AFQMC on cohesion (against r²SCAN) gives O2RbTl [R-3m] a cohesive energy correction ΔE_coh from AFQMC of 0.07 eV atom⁻¹. PBE gives Y2GeTe [R-3m] a ΔEf of -1.22 eV atom⁻¹. DD-r²SCANH with spin-orbit coupling predicts that Sr2BiScO6 [Fm-3m] has a DD-r2SCANH minimum direct gap minus fundamental gap of 0.07 eV. evGW0 predicts that RbLiBeF4 [P63] has a computed electronic band gap of 12.62 eV.